DFT results

initially bare TiN(100), then modified (added O: 1.4 per nm²), recoil ejection of TiO from the surface, kick along the outward normal to the group TiO as a whole, which has 5 Ti-N bonds to the surface and whose Ti lies 1.66 Å below the highest atom, 0.71 nm² cell at 0 K; r²SCAN; mean length of its Ti-N bonds to the surface (before the kick): 2.29 Å; Ti-O bond length within the group (before the kick): 1.66 Å; total Bader charge of the group (before the kick): 0.99 e; Bader charge of the kicked Ti (before the kick): 1.94 e; mean Bader charge of the N bonded to it (before the kick): -1.69 e